{"formula": "B2 Co3 U1", "sg": "P6/mmm", "xc": "r2SCAN", "bulk modulus [GPa]": 241}
{"formula": "Be1 Cd1 Te2", "sg": "Cm", "xc": "r2SCAN+rVV10", "bulk modulus [GPa]": 50}
{"formula": "Ta1 V1 W2", "sg": "F-43m", "xc": "r2SCAN", "bulk modulus [GPa]": 256}
{"formula": "C13H17N3O", "sg": "Cc", "xc": "r2SCAN+rVV10", "bulk modulus [GPa]": 12}
{"formula": "Co2 Se3 Sn3", "sg": "R-3", "xc": "r2SCAN", "bulk modulus [GPa]": 91}
{"formula": "Mn2 Si1", "sg": "Pnma", "xc": "r2SCAN", "bulk modulus [GPa]": 144}
{"formula": "Al1 Li1 O10 Si4", "sg": "P2/c", "xc": "r2SCAN", "bulk modulus [GPa]": 53}
{"formula": "Ga2 Ir1 Sc8", "sg": "C2/m", "xc": "r2SCAN", "bulk modulus [GPa]": 77}
{"formula": "Ti2MoRh", "sg": "P4/mmm", "xc": "r2SCAN", "bulk modulus [GPa]": 198}
{"formula": "FeIr4", "sg": "I4/m", "xc": "r2SCAN", "bulk modulus [GPa]": 320}
{"formula": "KNiIO6", "sg": "P312", "xc": "r2SCAN", "bulk modulus [GPa]": 63}
{"formula": "Ag1 Cu3 Zn4", "sg": "P4/mmm", "xc": "r2SCAN", "bulk modulus [GPa]": 127}